HSE gives LaInZnTe₃ (Cmcm) a formation energy of -0.99 eV/atom.
r²SCAN gives MoPt4Ni3 (I4/mmm) (at 4.5 GPa) a lattice constant a of 3.818 Å, a lattice constant c of 14.64 Å, a density of 16.37 g/cm³, a mean distance to the nearest neighbour of 2.620 Å, a shortest distance from Pt to its first shell of neighbours of 2.606 Å and a longest distance from Pt to its first shell of neighbours of 2.700 Å.
SevenNet-l3i5 (machine-learned potential) predicts that Pt₄S (P4̄2₁c) has a highest zone-centre vibration of the computed cell of 307.8 cm⁻¹.
GGA-PBEsol predicts that Cd₂Cu₅S₇ (R3m) has a formation energy of -0.26 eV/atom.
HISS predicts that Pd₅Ag₂Cu₂Sn₃ (Imm2) (-2.4% uniaxial strain along [001]) has a calculated band gap of 0.00 eV.
HSE gives WMoNi2 (P4/mmm) (on the lattice of WMoRu2) a calculated band gap of 0.00 eV.
GGA-PBEsol gives MoPt₅Cu₄ (P4/mmm) a volume of 13.6 Å³/atom.
GGA-PBEsol gives FeAsP (P2/m) an elastic Debye temperature of 634.4 K.